- As₂In₃P(1 0 0) surface [C2], 6.3 Å thick layer: DFT-LDA ⟨d_NN⟩ 2.546 Å, vertical distance between the film's topmost and bottommost nuclei 4.799 Å, shortest nearest-neighbor distance 2.496 Å
- O₄Sn₃Zn [Amm2]: PBE+D3 volume 18.1 A^3/atom
- AsN₄Sb₃, ultrathin sheet: DFT (PBE) ⟨d_NN⟩ 2.010 Å, vertical distance between the top and bottom atoms 2.449 Å, lattice constant a 6.444 Å, unit-cell parameter b 8.255 Å, average distance between As and its 3 nearest neighbours 1.926 Å, average distance between Sb and its 3 nearest neighbours 2.108 Å
- IPZn₂(11-20) surface [R3m], 4.0 Å thick layer: DFT (PBE) calculated band gap 2.67 eV